Simulation summary

According to HSE06 on r²SCAN+rVV10 geometries, a 6-layer stack of WS2 in AbA BcB CaC AbA BcB AbA stacking (sites lettered from the bottom, anions in capitals) (remark: not checked against measurements) has a share of the VBM partial charge density in layer 6 from the bottom of 8 %, a CBM at K vs. vacuum (top surface) of -3.946 eV, a layer 1 character of the conduction-band minimum (bottom layer = 1) of 100 %, a layer 2 character of the conduction-band minimum (bottom layer = 1) of 0.00 %, a layer 3 character of the conduction-band minimum (bottom layer = 1) of 0.00 % and a layer 4 character of the conduction-band minimum (bottom layer = 1) of 0.00 %.
According to HSE06 on r²SCAN+rVV10 geometries, a 6-layer stack of BN in Ab Bc Ca Ab Ca Bc stacking (sites lettered from the bottom, anions in capitals) (remark: not checked against measurements) has a share of the VBM partial charge density in layer 6 from the bottom of 0.00 %, a M-point conduction-band minimum (CBM) measured from the upper-surface vacuum level of -1.155 eV, a layer 1 character of the conduction-band minimum (bottom layer = 1) of 2 %, a layer 2 character of the conduction-band minimum (bottom layer = 1) of 11 %, a layer 3 character of the conduction-band minimum (bottom layer = 1) of 22 % and a layer 4 character of the conduction-band minimum (bottom layer = 1) of 45 %.